PtV2S6 (space group C2/m), at 6 GPa; HSE12s; mean density of states in a window of roughly ±0.2 eV centred on EF: 0.117 states/eV per atom